| compound | symmetry | theory | density of states within about 0.4 eV of the Fermi level [states/eV per atom] |
|---|---|---|---|
| tetragonal Pt₆MoMg | P4/mmm, #123 | DFT-HSE06 | 0.472 |